Computed values

crystal  symmetry  case  theory  remark  gallium-69 contact hyperfine constant [MHz]  axial hyperfine coupling constant b of ⁶⁹Ga (with A∥ = a + 2b) [MHz]
GaN  -  Mn_Ga–Ge_Ga complex, charge 0, spin 5/2, about C1 symmetry, nucleus: Ga with 4 N at 1.91 to 1.96 Å, 3.18 Å from the atom with the most spin, the higher in isotropic coupling's size of 2 such  DD-PBE0 on HSE06 geometries  the isotropic part lacks core polarization  9.47  0.65
β-Ga2O3  C2/m, no. 12  Zr_Ga–Ca_Ga complex, charge +1, spin 1/2, on the Ga site with 6 O at a mean 2.00 Å and the Ga site with 6 O at a mean 2.00 Å, about C1 symmetry, nucleus: Ga with 6 O at 1.94 to 2.08 Å, 4.35 Å from the atom with the most spin  HSE06  the isotropic part lacks core polarization  -9.46  0.78
zinc-blende GaAs  F-43m  Ga on As's site next to interstitial H, charge 0, spin 1/2, about Cs symmetry, nucleus: Ga with 3 As at 2.43 to 2.45 Å, 1 Ga at 2.57 Å and 1 H at 2.74 Å, 2.57 Å from the atom with the most spin  HSE06  the isotropic part lacks core polarization  317  69.4